Calculated properties

compound  space group  system  observed  method  remark  result
GaBr2I  C2/m, no. 12  at a pressure of 4 GPa  -  HLE16  doubtful  m_h* (harmonic average over directions) 3.045 m_0
A15 trimolybdenum silicide  Pm-3n, no. 223  -1.5% [001] uniaxial strain  -  GGA-PBEsol  -  elastic strain energy 4.725 meV atom⁻¹; uniaxial stress (+ tensile, − compressive) -6.953 GPa
Pd2CrO6  C2/m, no. 12  FM  -  r2SCAN+rVV10  -  formation energy -0.98 eV per atom
Cs2InCl5  P4/mmm  +0.5% uniaxial strain along [100]  -  HSE  -  calculated E_g (direct) 4.411 eV; elastic strain energy 0.049 meV atom⁻¹; uniaxial stress (+ tensile, − compressive) 0.079 GPa
lithium aluminum diselenide  R3m, no. 160  -  -  PBEsol+D3(BJ)  -  volume 21.8 Å3/atom
CuAg2S2  P2_1/c, no. 14  -  -  PET-OMAD-S (machine-learned potential)  -  G_Hill 9.78 GPa; polycrystalline Young's modulus (Hill) 28.11 GPa; Poisson's ratio ν_H in the Hill approximation 0.437; polycrystalline longitudinal sound velocity 3.645 km s⁻¹; transverse wave speed c_T in a polycrystalline solid 1.218 km s⁻¹; Debye temperature Θ_D from the average sound velocity 159.5 K
B4NP2As  P3m1, no. 156  at a pressure of 10 GPa  -  r2SCAN0  doubtful  calculated E_g (direct) 1.500 eV
ZnLiSr2Ba2  Amm2, no. 38  -  -  r²SCAN  -  volume 44.7 Å3/atom
Zn3La5  P6_3/mcm, no. 193  -  -  OFR2  -  near-Fermi-level density of states (DOS, window half-width ≈ 0.4 eV) 1.329 states/eV per atom
disilicon hexaiodide  R-3, no. 148  -  -  DD-r2SCANH  -  calculated E_g 4.99 eV
In4GaPSb4  R3m  -  -  HISS  -  calculated E_g 0.00 eV
δ-SnAu  -  +0.75% [0001] uniaxial strain  unstrained SnAu (NiAs (B8) type, P63/mmc): a = 4.323, c = 5.523 Å (powder, X-ray diffraction); unstrained SnAu (P63/mmc): density = 11.833 g/cm³ (287.8 K, specific gravity of alloy at this composition)  r²SCAN  -  unit-cell edge length a 4.352 angstrom; unit-cell parameter c 5.626 angstrom; crystallographic density D_x 11.36 g cm⁻³; mean nearest-neighbor separation 2.846 angstrom; smallest first-neighbour distance of gold 2.813 angstrom; first-shell Au bond distance (max.) 2.879 angstrom
ZnRu5Hf4  P4/mmm, no. 123  -  -  r2SCAN+SOC  -  volume 16.1 Å3/atom
MgVO3  Cmcm  +2.4% biaxial strain in the (100) plane  -  r²SCAN  -  electron effective mass m* 2.29 m_0
NiY5Te4  I4/m, no. 87  -  -  GGA-PBEsol  -  formation energy -1.17 eV per atom
AlInTe2  Cm, no. 8  +3% [100] uniaxial strain  -  HSE  -  unit-cell edge length a 7.105 angstrom; cell length b 12.50 angstrom; unit-cell parameter c 6.866 angstrom; crystallographic density D_x 5.016 g cm⁻³; mean nearest-neighbor separation 2.779 angstrom; smallest first-neighbour distance of indium 3.253 angstrom